the initial transition state for cleaving the Si-Si bond of SiH(SiH3)2-SiH3 (cluster model of Si) with aqueous HF2⁻ (4 further explicit waters, etchant at 1 mol/L, associative path; at this point: Si-F forms and 2 H transfers) was studied in ωB97M-V/SMD//B3LYP-D4, where its Si-Si Wiberg bond order (bond to the leaving group) equals 0.98, its central Si atomic charge (IAO) equals 0.26 e, its leaving Si atom charge (IAO) equals 0.37 e and its WBI(Si–F, forming) equals 0.18.
Within ωB97M-V/SMD//B3LYP-D4, the first intermediate of the wet-etch step in which aqueous OH⁻ breaks the Si-Si bond of Si(OH)3-Si(SiH3)3 (cluster model of silicon) (3 further explicit waters, etchant at 1 mol/L, associative path; at this point: adduct) is found to have a Si-Si Wiberg bond order (bond to the leaving group) of 0.78, a central Si atomic charge (IAO) of 1.60 e and a leaving Si atom charge (IAO) of -0.30 e.